Computed values

Compound	Symmetry	Method	Formation enthalpy [eV per atom]
Ag3Al5	Cm	DFT (r2SCAN)	-0.02